Simulation summary

Within WC, N2NaTa in #166 (at 10 GPa) is found to have a calculated minimum direct energy gap of 1.920 eV.